The etch step (*Ge)SiCl3 + HF(g) → *GeH + SiCl3F(g) (HF breaking the last Si-Ge back bond) on Ge(111), with one H on each top Ge atom (1.25 nm² cell) was studied in HSE06-D3(BJ)//r2SCAN+rVV10 (remark: its k-points omit Γ, so the gap may be too wide), where its slab LUMO energy vs. vacuum after reaction, with any gas-phase product removed equals -3.05 eV.